DFT results

Calculations on neutral Vac_Bi (site 2 of 3) in orthorhombic Bi3Ba5O (Fmmm, orthorhombic) (36-atom supercell, elemental reference states) with MACE-MPA-0 (machine-learned potential) yield an E_form of 1.4 eV.

Calculations on trigonal Cu3AgCo2 (P3m1, trigonal) with hybrid DFT (HSE06) (remark: doubtful: the cells may be in different spin or electronic states, so their differences needn't come from the stated change) yield a density of states within about 0.4 eV of the Fermi energy of 0.357 states/eV per atom, a spin polarisation in the vicinity of the Fermi level of -35.61 % and a maximum local spin moment of 2.155 μ_B.

With DFT (r2SCAN), we obtain for Br_O (next to 2 Sc and 1 Ta) in wolframite-type scandium tantalate (P2/c, monoclinic) (1-in-16 replacement) a ΔE_sub of 6.3 eV.

With DFT-PBEsol, we obtain for Cs3MnH5 (I4/mcm) a maximum local spin moment of 3.458 μ_B.